Calculations on a pair made of an O monovacancy and a Cl substitutional on O (V_O–Cl_O) in monoclinic ZrO2 (space group P2_1/c) (charge -2, spin 1/2, on the O site with 4 Zr at a mean 2.21 Å and the O site with 3 Zr at a mean 2.09 Å, about C1 symmetry, nucleus: Zr with 6 O at 2.06 to 2.26 Å, 3.47 Å from the atom with the most spin) with HSE06 (remark: hardly checked against measurements for such a metal; much of the isotropic part may be the PAW potential's error; the isotropic part is numerically unsure by about 3 MHz; the orbital term is left out, and may be large; the isotropic part lacks core polarization) yield an isotropic hyperfine parameter a for zirconium-91 of -14.3 MHz.

Calculations on an Al substitutional on Hf (Al_Hf) in ordered Hf0.5Zr0.5O2 (space group Pc) (polar orthorhombic phase, Hf and Zr in alternate (001) planes, charge +1, spin 1, about C1 symmetry, nucleus: Zr with 7 O at 2.04 to 2.29 Å, 3.8 Å from the atom with the most spin) with PBEsol on HSE06 geometries (remark: a lower, rearranged state exists; the isotropic part is numerically unsure by about 3 MHz; the isotropic part lacks core polarization) yield an isotropic hyperfine parameter a for zirconium-91 of 3.20 MHz.